Hf3CN2 in P2/m, +3% biaxial strain in the (100) plane
functional: PBE+SOC
density of states within about 0.4 eV of the Fermi level: 0.267 states/eV per atom

TiMoTe4 in Pmn21
functional: DFT-LDA
density of states within about 0.4 eV of the Fermi level: 0.574 states/eV per atom

ZrTaW2Si8 in C222, -3% uniaxial strain along [100]
functional: WC
density of states within about 0.4 eV of the Fermi level: 0.380 states/eV per atom

TaNbC2 in P-6, -2.4% biaxial strain in the (0001) plane
functional: GGA-PBEsol
density of states within about 0.4 eV of the Fermi level: 0.488 states/eV per atom
energy relative to the unstrained cell: 18.28 meV/atom
mean in-plane stress, positive in tension: -10.83 GPa